Computed values

the surface reaction MoO2Cl2* + SiH3* ⟶ MoO2Cl* + SiH3Cl* on the Si-terminated tetragonal MoSi2(112) slab was studied in harmonic transition-state theory on RPBE//rev-vdW-DF2 (remark: the surface itself rearranges; only an estimate, as no saddle converged), where its base-10 logarithm of the per-site reverse rate constant in s⁻¹ at 300 °C and unit coverages equals -14.9.

Ru(acac)3* → Ru(CH3C(O)CHC(CH2)O)(acac)2* + H* on Ru(0001) (acac: acetylacetonate) was studied in harmonic transition-state theory on r²SCAN+rVV10//rev-vdW-DF2 (remark: the same calculation in rev-vdW-DF2 missed its lab check on barriers; close to its periodic image, so may depend on the cell's size), where its base-10 logarithm of the per-site reverse rate constant in s⁻¹ at 300 °C and unit coverages equals -7.7.

Within harmonic transition-state theory on optB88-vdW//rev-vdW-DF2, MoHOCl2(a) → MoOCl2(a) + H(a) on the Mo(110) facet (remark: the same calculation in rev-vdW-DF2 missed its lab check on barriers; only an estimate, as no saddle converged) is found to have a base-10 logarithm of the per-site reverse rate constant in s⁻¹ at 300 °C and unit coverages of 10.8.

Within harmonic transition-state theory on optB88-vdW//rev-vdW-DF2, scission of surface-bound RhH(PF3)4 into surface-bound RhH(PF3)3 and PF3 on Rh(111) (remark: the same calculation in rev-vdW-DF2 missed its lab check on barriers; no saddle was found on the path) is found to have a base-10 logarithm of the per-site reverse rate constant in s⁻¹ at 300 °C and unit coverages of -9.9 and a log10 of the reaction probability per gas-surface collision at 300 °C of 0.0.

Within harmonic transition-state theory on optB88-vdW//rev-vdW-DF2, the surface reaction HI_ads + O_ads → OH_ads + I_ads on Cu(111) (remark: the same calculation in rev-vdW-DF2 missed its lab check on barriers; probably too high; no saddle, as the path falls straight to the products) is found to have a base-10 logarithm of the per-site reverse rate constant in s⁻¹ at 300 °C and unit coverages of -3.6.

the decomposition of adsorbed MoO(NH3)Cl2 to adsorbed MoOCl2 and NH3 over the Mo/N-terminated (001) surface of β-Mo2N was studied in harmonic transition-state theory on rev-vdW-DF2 (remark: this method missed its lab check on barriers; the program warned about an electronic state), where its base-10 logarithm of the per-site reverse rate constant in s⁻¹ at 300 °C and unit coverages equals 7.0.

Within harmonic transition-state theory on rev-vdW-DF2, H atom transfer from adsorbed CH3CCH to the Al-terminated θ-CuAl2(001) surface, leaving CH3CC* (remark: this method missed its lab check on barriers; the surface itself rearranges) is found to have a base-10 logarithm of the per-site reverse rate constant in s⁻¹ at 300 °C and unit coverages of 8.2.

Within harmonic transition-state theory on optB88-vdW//rev-vdW-DF2, the reaction SiOCH(CH3)2* → CH3CH(CH3)O* + Si* on Si-terminated C54-TiSi2(111) (remark: the same calculation in rev-vdW-DF2 missed its lab check on barriers; the surface itself rearranges) is found to have a base-10 logarithm of the per-site reverse rate constant in s⁻¹ at 300 °C and unit coverages of 4.6.

Within harmonic transition-state theory on RPBE//rev-vdW-DF2, the bond-breaking step that turns adsorbed SiF2I2 into adsorbed SiFI2 plus fluorine adatom on Ni/Si-terminated NiSi(111) (remark: only an estimate, as no saddle converged) is found to have a base-10 logarithm of the per-site reverse rate constant in s⁻¹ at 300 °C and unit coverages of -8.2 and a log10 of the reaction probability per gas-surface collision at 300 °C of -17.4.